Simulation summary

* ordered Cd₀.₅Hg₀.₅Se [Cm], (010) slab, film 4.3 angstroms in thickness: rev-vdW-DF2 ionization energy 5.56 eV
* Mg2Cd3S4Se [R3m], (11-20) surface, 6.2 Å film: r2SCAN ionization energy 6.17 eV
* HgP₂ [P4₃2₁2], (001) slab, film 9.8 angstroms in thickness: r2SCAN ionization energy 4.91 eV
* Cd₆S₅Te [C2], (100) slab, film 6.3 angstroms in thickness: r2SCAN ionization energy 5.80 eV
* MgSbSe₂Br [C2/m], (110) slab, film 11.3 angstroms in thickness: LDA ionization energy 5.94 eV
* antifluorite Mg2Ge [Fm-3m], (111) surface, 11.0 Å film: LDA ionization energy 3.35 eV
* ScSbSeTe₂, sheet: r2SCAN ionization energy 5.47 eV
* ordered Hg₀.₂₅Zn₀.₇₅Te [Cm], (010) slab, film 4.4 angstroms in thickness: HSE06 ionization energy 5.80 eV
* zinc-blende BP, (110) slab, film 14.4 angstroms in thickness: HSE06 ionization energy 6.04 eV
* Li2TlMnBr6 [P-1], (100) surface, 20.8 Å film: HSE06 (remark: doubtful: the cells may differ in a second way, such as a distortion that only some of them made, so their differences needn't come from the stated change) ionization energy 6.64 eV
* NiLaSb [P6₃/mmc], (112̄0) slab, film 8.7 angstroms in thickness: WC ionization energy 3.62 eV
* ScGeSe [P4/nmm], (100) slab, film 7.3 angstroms in thickness: N12 ionization energy 4.75 eV